Calculated properties

Calculations on an O atom (bonded to 3 Ga; 3.80 Å from the defect) at interstitial H (charge -1; as a hydroxyl; nearest metals Ga at 2.4 Å, Ga at 2.6 Å, In at 2.7 Å, Ga at 2.9 Å and In at 2.9 Å) in amorphous In-Ga oxide (In:Ga = 1:2) with DFT-r2SCAN (remark: not checked against measurements; a learned potential made the glass; metals trap two of the electrons, and in HSE06 such forms are almost never as stable as charge +1; includes a lasting rearrangement of the glass; without the cell's charged background, about 0.2 eV higher per unit of positive charge; with the core hole its sign may differ) yield an initial-state O 1s core-level binding energy shift relative to the O average in the defect-free film of 0.16 eV and an initial-state contribution to the O 1s binding energy shift, referenced to the same atom with no defect present of -0.02 eV.
With DFT-r2SCAN, we obtain for an O atom (bonded to 1 In and 3 Zn; 2.92 Å from the defect) at interstitial H (charge -1; as H on metal; nearest metals Zn at 1.7 Å, Zn at 1.8 Å, Zn at 2.8 Å, Zn at 3.1 Å and In at 3.5 Å) in amorphous In-Zn oxide (In:Zn = 1:1) (remark: not checked against measurements; a learned potential made the glass; usually not the lowest form at this charge; without the cell's charged background, about 0.2 eV higher per unit of positive charge; with the core hole its sign may differ) an initial-state O 1s core-level binding energy shift relative to the O average in the defect-free film of 0.21 eV and an initial-state contribution to the O 1s binding energy shift, referenced to the same atom with no defect present of -0.05 eV.
Calculations on an O atom (bonded to 2 Ga and 1 Zn; to 3 Ga and 1 Zn without the defect; 2.90 Å from the defect) at an O vacancy (charge +2; the missing O was bonded to 3 Ga; nearest metals Ga at 2.7 Å, Ga at 2.7 Å, Ga at 3.3 Å, Zn at 3.3 Å and Ga at 3.3 Å) in amorphous Ga-Zn-O with Ga:Zn = 2:1 with DFT-r2SCAN (remark: not checked against measurements; a learned potential made the glass; without the cell's charged background, about 0.2 eV higher per unit of positive charge; with the core hole its sign may differ) yield an initial-state O 1s core-level binding energy shift relative to the O average in the defect-free film of 0.12 eV and an initial-state contribution to the O 1s binding energy shift, referenced to the same atom with no defect present of 0.10 eV.
Calculations on an O atom (bonded to 2 In and 2 Zn; 2.84 Å from the defect) at an O vacancy holding two H (charge +2; as one H on metal and a hydroxyl; the missing O was bonded to 2 In and 2 Zn; nearest metals In at 1.9 Å, Zn at 2.1 Å, Zn at 2.2 Å, Ga at 3.1 Å and In at 3.2 Å) in non-crystalline In–Ga–Zn oxide with [In]:[Ga]:[Zn] = 1:1:4 with DFT-r2SCAN (remark: not checked against measurements; a learned potential made the glass; without the cell's charged background, about 0.2 eV higher per unit of positive charge; with the core hole its sign may differ) yield an initial-state O 1s core-level binding energy shift relative to the O average in the defect-free film of 0.09 eV and an initial-state contribution to the O 1s binding energy shift, referenced to the same atom with no defect present of 0.10 eV.
Calculations on an O atom (bonded to 3 Ga; 2.74 Å from the defect) at interstitial H (charge -1; as a hydroxyl; nearest metals Ga at 2.4 Å, Ga at 2.7 Å, Ga at 2.7 Å, Zn at 2.7 Å and Zn at 2.7 Å) in non-crystalline In–Ga–Zn oxide with [In]:[Ga]:[Zn] = 1:3:2 with DFT-r2SCAN (remark: not checked against measurements; a learned potential made the glass; metals trap two of the electrons, and in HSE06 such forms are almost never as stable as charge +1; includes a lasting rearrangement of the glass; without the cell's charged background, about 0.2 eV higher per unit of positive charge; with the core hole its sign may differ) yield an initial-state O 1s core-level binding energy shift relative to the O average in the defect-free film of 0.12 eV and an initial-state contribution to the O 1s binding energy shift, referenced to the same atom with no defect present of -0.45 eV.
Calculations on an O atom (bonded to 2 In, 1 Ga and 1 Zn; 2.60 Å from the defect) at an O vacancy holding one H (charge -1; as H on metal; the missing O was bonded to 1 In, 1 Ga and 1 Zn; nearest metals Ga at 1.5 Å, In at 1.8 Å, Zn at 2.1 Å, In at 3.6 Å and In at 3.6 Å) in amorphous In-Ga-Zn oxide (In:Ga:Zn = 2:1:1) with DFT-r2SCAN (remark: not checked against measurements; a learned potential made the glass; it may ionize in a larger cell; metals trap two of the electrons, and in HSE06 such forms are almost never as stable as charge +1; without the cell's charged background, about 0.2 eV higher per unit of positive charge; with the core hole its sign may differ) yield an initial-state O 1s core-level binding energy shift relative to the O average in the defect-free film of -0.36 eV and an initial-state contribution to the O 1s binding energy shift, referenced to the same atom with no defect present of 0.10 eV.
With DFT-r2SCAN, we obtain for an O atom (bonded to 2 In and 2 Zn; 3.42 Å from the defect) at an O vacancy holding two H (charge 0; as two H on metals; the missing O was bonded to 2 In and 1 Zn; nearest metals Zn at 1.9 Å, In at 2.2 Å, In at 2.4 Å, Zn at 3.2 Å and In at 3.4 Å) in amorphous In-Zn-O with In:Zn = 5:1 (remark: not checked against measurements; a learned potential made the glass; the structure isn't a minimum in HSE06; with the core hole its sign may differ) an initial-state O 1s core-level binding energy shift relative to the O average in the defect-free film of 0.18 eV and an initial-state contribution to the O 1s binding energy shift, referenced to the same atom with no defect present of 0.07 eV.
With DFT-r2SCAN, we obtain for an O atom (bonded to 1 In, 1 Ga and 1 Zn; to 2 In, 1 Ga and 1 Zn without the defect; 2.95 Å from the defect) at an O vacancy (charge +2; the missing O was bonded to 1 In, 1 Ga and 2 Zn; nearest metals Zn at 1.9 Å, Ga at 2.2 Å, In at 2.6 Å, Zn at 2.7 Å and Zn at 3.0 Å) in amorphous InGaZnO4 of low density (4.75 g/cm³) (remark: not checked against measurements; a learned potential made the glass; includes a lasting rearrangement of the glass; without the cell's charged background, about 0.2 eV higher per unit of positive charge; with the core hole its sign may differ) an initial-state O 1s core-level binding energy shift relative to the O average in the defect-free film of -0.29 eV and an initial-state contribution to the O 1s binding energy shift, referenced to the same atom with no defect present of -0.19 eV.
Calculations on an O atom (bonded to 1 Ga and 3 Zn; 2.76 Å from the defect) at an O vacancy holding one H (charge -1; as H on metal; the missing O was bonded to 1 In, 1 Ga and 2 Zn; nearest metals Zn at 1.6 Å, Zn at 1.8 Å, Ga at 2.2 Å, In at 2.3 Å and Zn at 2.6 Å) in non-crystalline In–Ga–Zn oxide with [In]:[Ga]:[Zn] = 1:3:6 with DFT-r2SCAN (remark: not checked against measurements; a learned potential made the glass; it may ionize in a larger cell; metals trap two of the electrons, and in HSE06 such forms are almost never as stable as charge +1; without the cell's charged background, about 0.2 eV higher per unit of positive charge; with the core hole its sign may differ) yield an initial-state O 1s core-level binding energy shift relative to the O average in the defect-free film of 0.18 eV and an initial-state contribution to the O 1s binding energy shift, referenced to the same atom with no defect present of -0.12 eV.
With DFT-r2SCAN, we obtain for an O atom (bonded to 2 In and 2 Zn; 3.58 Å from the defect) at an O vacancy with one H 2.2 Å away (charge -1; as H on metal; the missing O was bonded to 1 Ga and 2 Zn; the metals nearest to the vacant site are In at 1.6 Å, In at 1.8 Å, Ga at 2.5 Å, Zn at 2.6 Å and Zn at 3.2 Å) in non-crystalline In–Ga–Zn oxide with [In]:[Ga]:[Zn] = 2:1:3 (remark: not checked against measurements; a learned potential made the glass; the structure isn't a minimum in HSE06; metals trap two of the electrons, and in HSE06 such forms are almost never as stable as charge +1; includes a lasting rearrangement of the glass; without the cell's charged background, about 0.2 eV higher per unit of positive charge; with the core hole its sign may differ) an initial-state O 1s core-level binding energy shift relative to the O average in the defect-free film of 0.23 eV and an initial-state contribution to the O 1s binding energy shift, referenced to the same atom with no defect present of -0.39 eV.
With DFT-r2SCAN, we obtain for an O atom (of a hydroxyl; neighbours Zn at 2.04 Å (which has 5 O), Zn at 2.08 Å (4 O), In at 2.26 Å (5 O); H at 0.989 Å; 0.99 Å from the defect) at interstitial H (charge -1; as a hydroxyl; nearest metals Zn at 2.4 Å, Zn at 2.5 Å, In at 2.7 Å, In at 2.9 Å and In at 3.0 Å) in non-crystalline In–Ga–Zn oxide with [In]:[Ga]:[Zn] = 2:1:2 (remark: not checked against measurements; a learned potential made the glass; it may ionize in a larger cell; metals trap two of the electrons, and in HSE06 such forms are almost never as stable as charge +1; includes a lasting rearrangement of the glass; without the cell's charged background, about 0.2 eV higher per unit of positive charge; with the core hole its sign may differ) an initial-state O 1s core-level binding energy shift relative to the O average in the defect-free film of 0.01 eV and an initial-state contribution to the O 1s binding energy shift, referenced to the same atom with no defect present of 0.50 eV.
Calculations on an O atom (bonded to 4 Zn; 3.28 Å from the defect) at interstitial H (charge -1; as H on metal; nearest metals Zn at 1.7 Å, Ga at 1.8 Å, Zn at 2.2 Å, Zn at 3.0 Å and Zn at 3.1 Å) in amorphous Ga-Zn-O with Ga:Zn = 1:5 with DFT-r2SCAN (remark: not checked against measurements; a learned potential made the glass; usually not the lowest form at this charge; without the cell's charged background, about 0.2 eV higher per unit of positive charge; with the core hole its sign may differ) yield an initial-state O 1s core-level binding energy shift relative to the O average in the defect-free film of -0.07 eV and an initial-state contribution to the O 1s binding energy shift, referenced to the same atom with no defect present of 0.00 eV.
With DFT-r2SCAN, we obtain for an O atom (bonded to 3 In and 1 Zn; 2.25 Å from the defect) at interstitial H (charge -1; as H on metal; nearest metals In at 1.7 Å, Zn at 1.8 Å, In at 2.1 Å, In at 3.3 Å and In at 3.4 Å) in amorphous In-Zn-O with In:Zn = 2:1 (remark: not checked against measurements; a learned potential made the glass; usually not the lowest form at this charge; without the cell's charged background, about 0.2 eV higher per unit of positive charge; with the core hole its sign may differ) an initial-state O 1s core-level binding energy shift relative to the O average in the defect-free film of -0.27 eV and an initial-state contribution to the O 1s binding energy shift, referenced to the same atom with no defect present of -0.24 eV.
Calculations on an O atom (bonded to 2 Ga and 1 Zn; 3.14 Å from the defect) at interstitial H (charge +1; as a hydroxyl; nearest metals Zn at 2.5 Å, Ga at 2.5 Å, Ga at 2.5 Å, Ga at 2.6 Å and Zn at 2.8 Å) in amorphous Ga-Zn-O with Ga:Zn = 1:1 with DFT-r2SCAN (remark: not checked against measurements; a learned potential made the glass; includes a lasting rearrangement of the glass; without the cell's charged background, about 0.2 eV higher per unit of positive charge; with the core hole its sign may differ) yield an initial-state O 1s core-level binding energy shift relative to the O average in the defect-free film of 0.18 eV and an initial-state contribution to the O 1s binding energy shift, referenced to the same atom with no defect present of -0.20 eV.
With DFT-r2SCAN, we obtain for an O atom (bonded to 1 In and 2 Ga; 3.83 Å from the defect) at an O vacancy holding one H (charge +1; as H on metal; the missing O was bonded to 2 In and 2 Ga; nearest metals Ga at 1.9 Å, Ga at 2.2 Å, In at 2.4 Å, In at 2.4 Å and Zn at 3.5 Å) in non-crystalline In–Ga–Zn oxide with [In]:[Ga]:[Zn] = 2:3:1 (remark: not checked against measurements; a learned potential made the glass; without the cell's charged background, about 0.2 eV higher per unit of positive charge; with the core hole its sign may differ) an initial-state O 1s core-level binding energy shift relative to the O average in the defect-free film of 0.20 eV and an initial-state contribution to the O 1s binding energy shift, referenced to the same atom with no defect present of 0.07 eV.
With DFT-r2SCAN, we obtain for an O atom (bonded to 3 In and 1 Ga; 3.07 Å from the defect) at an O vacancy holding one H (charge -1; as H on metal; the missing O was bonded to 3 In; nearest metals In at 1.9 Å, In at 2.0 Å, In at 2.4 Å, In at 3.0 Å and Ga at 3.5 Å) in amorphous In-Ga-Zn oxide (In:Ga:Zn = 3:2:1) (remark: not checked against measurements; a learned potential made the glass; metals trap two of the electrons, and in HSE06 such forms are almost never as stable as charge +1; without the cell's charged background, about 0.2 eV higher per unit of positive charge; with the core hole its sign may differ) an initial-state O 1s core-level binding energy shift relative to the O average in the defect-free film of -0.12 eV and an initial-state contribution to the O 1s binding energy shift, referenced to the same atom with no defect present of -0.12 eV.